First-principles data

| Compound | Case | Functional | Remark | Result |
|---|---|---|---|---|
| aqueous cleavage of the Si-H bond of SiH(NH2)2-H (a cluster model of hydrogen-rich nitride or polysilazane) by water | associative pathway in pure water, 3 extra explicit H2O | ωB97M-V/SMD//B3LYP-D4 | this method missed its lab check | Gibbs energy of the fourth transition state relative to the separated reactants (Si-O forms and 2 H transfers, 25 °C) 39.7 kJ/mol; Gibbs energy of the fourth intermediate relative to the separated reactants (adduct, 25 °C) -30.9 kJ/mol; Gibbs energy of the fifth transition state relative to the separated reactants (Si-H breaks, 25 °C) 33.5 kJ/mol; Gibbs energy of the fifth intermediate relative to the separated reactants (with the bond broken and a new group on the center, 25 °C) 0.7 kJ/mol; Gibbs energy of the sixth transition state relative to the separated reactants (H transfer, 25 °C) 4.0 kJ/mol; Gibbs energy of the product complex relative to the separated reactants (25 °C) -99.3 kJ/mol |
| aqueous cleavage of the Si-Si bond of SiF₃-SiH₂PH₂ (a cluster model of phosphorus-doped silicon) by HF₂⁻ | associative attack at 1 molar etchant, with 3 more water molecules included explicitly | r²SCAN-D4/SMD//B3LYP-D4 | this method missed its lab check; in ωB97M-V/SMD it lies below a neighboring minimum, so is no barrier from that side | Gibbs energy of the fourth transition state relative to the separated reactants (2 H transfers, 25 °C) 2.6 kJ/mol |
| aqueous cleavage of the Si-O bond of Si(OSi(OH)3)F2-OSi(OH)3 (a cluster model of SiO2) by water (helped by H3PO4) | associative attack at 1 molar etchant, with 3 more water molecules included explicitly | r²SCAN-D4/SMD//B3LYP-D4 | this method missed its lab check | Gibbs energy of the fourth transition state relative to the separated reactants (Si-O breaks, 25 °C) 33.1 kJ/mol; Gibbs energy of the product complex relative to the separated reactants (25 °C) 9.0 kJ/mol |
| aqueous H₂O₂ etching of the Hf-O bond in a Hf(OH)₃-OZr(OH)₃ cluster modelling doped or mixed HfO₂ (O-O bond of H₂O₂ not broken) | 3 extra explicit H2O, [etchant] = 1 M, incoming ligand coordinates to the metal first | r²SCAN-D4/SMD//B3LYP-D4 | this method missed its lab check; includes the metal's uptake of water; the metal may hold too few waters; forms with a further bridge, which can be much lower, were left out | Gibbs energy of the fourth transition state relative to the separated reactants (Hf-O breaks and H transfer, 25 °C) -64.8 kJ/mol; Gibbs energy of the product complex relative to the separated reactants (25 °C) -84.2 kJ/mol |
| Si-Si bond cleavage in SiH₂F-SiH₃ (a cluster model of silicon) by NH₂O⁻ in aqueous solution | associative attack at 1 molar etchant, with 3 more water molecules included explicitly | ωB97M-V/SMD//B3LYP-D4 | this method missed its lab check | Gibbs energy of the fourth transition state relative to the separated reactants (H transfer, 25 °C) -13.7 kJ/mol; Gibbs energy of the product complex relative to the separated reactants (25 °C) -150.3 kJ/mol |